| Formula | Space group | experimental value | Theory | Result |
|---|---|---|---|---|
| Ta3Sn | Pm-3n | - | r2SCAN | density 14.82 g/cm3; energy above the convex hull of competing phases 0 meV/atom; cohesive energy 6.87 eV atom⁻¹; N(EF) 1.21 per eV per atom |
| tetragonal CeC2 | I4/mmm | density 5.47 g/cm³ | r2SCAN | density 5.87 g/cm3; energy above the convex hull of competing phases -1 meV/atom; cohesive energy 6.71 eV atom⁻¹; N(EF) 0.66 per eV per atom |
| K3LiSi4 | No. 14 | - | r2SCAN | density 1.62 g/cm3; energy above the convex hull of competing phases 11 meV/atom; cohesive energy 3.02 eV atom⁻¹ |
| BeCr2O4 | No. 62 | density 4420 kg/m³ | r2SCAN+U | density 4.63 g/cm3; energy above the convex hull of competing phases -15 meV/atom |
| Bi2TeS2 | No. 166 | - | r2SCAN | density 6.71 g/cm3; energy above the convex hull of competing phases 24 meV/atom; cohesive energy 2.90 eV atom⁻¹ |
| α-GeS | - | density 4.24 g/cm³ (orthorhombic, single crystal, calculated from X-ray cell) | r2SCAN+D4 | density 4.09 g/cm3 |
| BaTe2O6 | No. 63 | - | r2SCAN+rVV10 | density 6.24 g/cm3; energy above the convex hull of competing phases -27 meV/atom; cohesive energy 4.45 eV atom⁻¹ |
| Mg2NbO2F3 | Pm | - | r2SCAN | density 4.14 g/cm3; cohesive energy 5.58 eV atom⁻¹ |
| Sc3O4 | No. 65 | - | PBEsol | density 3.97 g/cm3; energy above the convex hull of competing phases 110 meV/atom; N(EF) 0.22 per eV per atom |
| LaThSc2Sb4 | No. 166 | - | r2SCAN | density 6.67 g/cm3; energy above the convex hull of competing phases 24 meV/atom; cohesive energy 4.72 eV atom⁻¹; N(EF) 0.30 per eV per atom |
| BiSn4PTe4 | I4 | - | r2SCAN | density 6.50 g/cm3; cohesive energy 2.96 eV atom⁻¹ |
| RuO2H | No. 4 | - | r2SCAN | density 6.83 g/cm3; energy above the convex hull of competing phases 63 meV/atom; cohesive energy 4.58 eV atom⁻¹; N(EF) 0.14 per eV per atom |